First-principles data

## N2 Sc1 Y1(001) surface in I41/amd, 7.0 Å film
MS2 results
ionization potential: 3.3 eV

## Ag1 Ba4 Ge1 in C2/c, neutral barium-site vacancy (site 1 of 2), 24-atom cell
OFR2 results
near-Fermi-level density of states (DOS, window half-width ≈ 0.4 eV): 0.907 states/eV per atom

## Cd2 Hg1 S1 Se2(11-20) surface in P3m1, 6.4 Å film
r2SCAN results
surface formation energy: 0.4 J/m²

## MoSi7C8 in I-4m2, Ge substituting for Si (site 1 of 2), 1 in 14
HSE06 results
near-Fermi-level density of states (DOS, window half-width ≈ 0.4 eV): 0.015 states/eV per atom
M_tot per cell: 4 μ_B
max. atomic spin moment ms: 1.157 μ_B

## A15 W3Si
PBEsol results
Hill-averaged Poisson ratio: 0.284
isotropic aggregate VP: 5.506 km/s
transverse acoustic velocity vT in polycrystalline form: 3.024 km/s
Debye temperature ΘD from the average sound velocity: 409.7 K

## Bi1 Sb3 Se1 Te5 in Imm2
OFR2 results
remark: doubtful: it includes the strain energy of another functional's geometry
enthalpy of mixing ΔH_mix from the Imm2 end members Sb4SeTe5 and Bi4SeTe5: -1.004 meV atom⁻¹

## C2 Cr1 O6 Rb1 in R-3, boron substituting for carbon, 1 in 8
PBEsol results
M_tot per cell: 11 μ_B
max. atomic spin moment ms: 2.520 μ_B

## O8 Sc2 V3(100) surface in C2/m, 9.9 Å film
r2SCAN results
surface formation energy: 1.7 J/m²

## Rh5 Sr8 in Pm-3m, neutral strontium-site vacancy, 26-atom cell, Sr-rich
r2SCAN results
E_f: 1.7 eV

## Ge1 Ni5 Pt1 Si5 in Pm, neutral nickel-site vacancy (site 1 of 5), 24-atom cell, from the pure elements
PET-OMat-S (machine-learned potential) results
E_f: 1.9 eV

## Mo7 Nb1 in R-3m, neutral molybdenum-site vacancy (site 3 of 3), 32-atom cell, Mo-rich
HSE06 results
remark: doubtful: it includes the strain energy of another functional's geometry
E_f: 4.2 eV

## URu2Si2 in I4/mmm, (100) surface, 4.1 Å film
PBEsol+SOC results
remark: not the ground state
workfunction: 4.7 eV